First-principles data

hydrogenated amorphous silicon carbide (SiC:H) with 42% H (modelled as Si40C44H60), reaction Si-H + H2 → Si-H + H2 of one molecule with one Si-H bond, at one 1.48 Å bond picked as typical, with the attacked Si bonded to H at 1.48, C at 1.85, C at 1.87 and C at 1.89 Å, and the leaving H to 1 Si by rev-vdW-DF2 on r²SCAN+rVV10 geometries (remark: the same calculation in r2SCAN+rVV10 missed its lab check on reaction energies; the glass is a bond-switching model; an exchange, so it measures only a rearrangement of the glass) → reaction energy (relative to the gas-phase molecule and pristine glass, by-product in the gas phase, negative if exothermic) 0.00 eV